Ta₂VC₃ (P3̄m1, trigonal), under uniaxial strain of -2.4% in the [0001] direction | GGA-PBE | mean atomic volume: 10.4 Å^3/atom
Ni₃Sn₂Sb₂ (C2/m, monoclinic) | r²SCAN | density of states within about 0.2 eV of the Fermi energy: 0.397 states/eV per atom
ZrNCl, 2D slab, -1.5% in-plane uniaxial strain perpendicular to the shortest lattice vector | PBE0@PBE | calculated Eg^dir: 4.128 eV
Bi₂Se (P3̄m1, trigonal), under uniaxial strain of +1.2% in the [112̄0] direction | PBE+D3(BJ) | unit-cell edge length a: 4.173 Å | unit-cell parameter c: 23.97 Å | mass density: 9.055 g cm⁻³ | average nearest-neighbor distance ⟨dNN⟩: 3.019 Å | shortest Se–neighbor distance in the first coordination shell: 2.935 Å | maximum first-shell bond length around selenium: 3.241 Å
ScInAlN3 (P3m1), +1.5% uniaxial strain along [11-20] | r²SCAN (remark: doubtful) | electron effective mass m*: 0.69 m₀
MgZnO2 (P4/mmm), -3% uniaxial strain along [110] | GGA-PBEsol (remark: without LO-TO splitting) | top zone-centre optical mode: 492 cm-1
Fe₈Co₅Ni₃ (P2/m, monoclinic) | EAM (force field) (remark: doubtful: it relaxed to a cell whose proportions differ from the given one's by over 8%) | lowest zone-centre optic mode frequency (negative when imaginary): 70.52 cm-1
rutile VO₂ (P4₂/mnm, tetragonal), under uniaxial strain of +1% in the [001] direction | r²SCAN+rVV10 | density of states within about 0.2 eV of the Fermi energy: 0.451 states/eV per atom | spin polarisation near the Fermi level: 100 % | maximum spin magnetic moment on a single atom: 1.118 μ_B
GaSc₃O₆ (R3, rhombohedral), under biaxial strain of -1% in the (0001) plane | GGA-PBEsol (remark: doubtful) | hole effective mass mh* harmonically averaged over directions: 3.003 m₀
PbCdS₂ (P3m1, trigonal) | PET-OMat-S (machine-learned potential) | mean atomic volume: 30.8 Å^3/atom
InBSb₂ (R3m, rhombohedral) | RPBE+D3 | mean atomic volume: 26.6 Å^3/atom
Al₂PSb (R3m, rhombohedral), +2.4% shear, axes [11̄00] and [112̄0] | SevenNet-l3i5+D3(BJ) (machine-learned potential) | energy difference ΔE with respect to the unstrained lattice: 1.294 meV/atom | shear stress: 0.710 GPa